olivine-type Mg₂GeS₄, fluorine atom occupying a sulfur lattice site (FS), 8d site (0.17, 0.52, 0.25), growth conditions most favorable to the defect
functional: r2SCAN with HSE06 band edges
remark: further charges may be stable
formation energy ΔEf with the Fermi level at the center of the bandgap: 1.70 eV

B1 Br1 O3 Pb2 (space group P321), oxygen on the bromine site (OBr), under the most favorable growth conditions for the defect
functional: r2SCAN with HSE06 band edges
formation energy ΔEf with the Fermi level at the center of the bandgap: 1.37 eV

I1 Li2 O6 Sc1 (space group R3), vacancy on the scandium sublattice (VSc), in equilibrium with the competing phases the host would decompose into
functional: r2SCAN with HSE06 band edges
formation energy ΔEf with the Fermi level at the center of the bandgap: 2.36 eV

zircon-type HfSiO₄, tantalum atom occupying a silicon lattice site (TaSi), under the most favorable growth conditions for the defect
functional: r2SCAN with HSE06 band edges
remark: further charges may be stable
formation energy ΔEf with the Fermi level at the center of the bandgap: 1.60 eV